wurtzite AlN, missing nitrogen atom next to a scandium substitutional on aluminum, charge -1, spin 1, about Cs symmetry, nucleus: Sc with 3 N at 2.11 to 2.16 Å, part of the defect and with the most spin
functional: DD-PBE0 on HSE06 geometries
remark: not checked against measurements
quadrupole coupling eQVzz/h of ⁴⁵Sc: 12.5 MHz

HfZrO4 in Pc, scandium substitutional on hafnium next to a scandium substitutional on hafnium, polar orthorhombic phase, Hf and Zr in alternate (001) planes, charge -1, spin 1/2, about C1 symmetry, nucleus: Sc with 7 O at 2.06 to 2.30 Å, part of the defect, 2.25 Å from the atom with the most spin
functional: hybrid DFT (HSE06)
remark: not checked against measurements; this charge is never the stable one
quadrupole coupling eQVzz/h of ⁴⁵Sc: 14.1 MHz
field-gradient asymmetry η: 0.43

4H-SiC, scandium substitutional on silicon next to a chlorine substitutional on carbon, 4H polytype, charge -1, spin 1/2, on the hexagonal site of C and the quasi-cubic site of Si, about C1 symmetry, nucleus: Sc with 3 C at 2.06 to 2.14 Å and 1 Cl at 2.33 Å, part of the defect, 3.7 Å from the atom with the most spin
functional: hybrid DFT (HSE06)
remark: not checked against measurements
quadrupole coupling eQVzz/h of ⁴⁵Sc: -29.8 MHz
field-gradient asymmetry η: 0.64

monoclinic HfO2, scandium substitutional on hafnium next to a scandium substitutional on hafnium, charge -1, spin 1/2, about C1 symmetry, nucleus: Sc with 7 O at 2.06 to 2.26 Å, part of the defect, 2.14 Å from the atom with the most spin
functional: hybrid DFT (HSE06)
remark: not checked against measurements; this charge is never the stable one
quadrupole coupling eQVzz/h of ⁴⁵Sc: -3.70 MHz
field-gradient asymmetry η: 0.74